Computed values

PET-OMAD-S (machine-learned potential) predicts that As substituting for Se (next to 1 Hf and 2 Ti) in HfTiS2Se2 (Pm) (1 in 8) (remark: doubtful: it includes the strain energy of another functional's geometry) has a substitution energy of 1.75 eV. GGA-PBEsol gives V substituting for Ti in TiHfCN (I-4m2) (1 in 8) a substitution energy of 1.52 eV.